DFT results

| Formula | Symmetry | System | Method | Result |
|---|---|---|---|---|
| InZr2N MAX phase | - | +1.5% biaxial strain in (0001), no Poisson relaxation | DFT-HSE06 | electronic density of states near the Fermi level (within about 0.2 eV) 0.346 states/eV per atom; elastic strain energy 7.623 meV/atom; mean in-plane stress (negative in compression) 4.711 GPa |
| InAuScLi | F-43m | - | DFT (LDA) | V/N 17.0 Å³/atom |